PBEsol ΔSCF on r²SCAN+rVV10 geometries run on bare Cu(111), surface Cu atom (bonded to 9 Cu, and to C of the adsorbate; 0.1 Å above the adsorbate-free surface's top heavy atom; one of 3 alike) beside the adsorbed product of the step AlMe2(OiPr) → AlMe(OiPr)* + Me*, coverage 1.14 per nm² (remark: its lab check passed, but had no case like this; the product may have lower forms) finished: core-level Cu 2p3/2 binding energy (from the Fermi level, calibrated to one measured line) = 932.65 eV, core-level Cu 2p3/2 binding-energy shift (relative to the substrate's own line) = -0.17 eV